First-principles data

Within SCAN+rVV10, AgAuSnO2 (space group C2/c) is found to have an effective mass of electrons of 0.42 m₀.

orthorhombic Na2SiSe3 (space group Cmc2_1) ((001)-plane biaxial strain: -0.5%) was studied in PBEsol, where its effective mass of electrons equals 0.29 m₀.

Tl2VSCl5 (space group I4mm) (on the lattice of Tl2TaSCl5) was studied in BLYP, where its effective mass of electrons equals 2.46 m₀.

monoclinic ZnAl2ZrN4 (space group Pm) was studied in PBEsol, where its effective mass of electrons equals 0.35 m₀.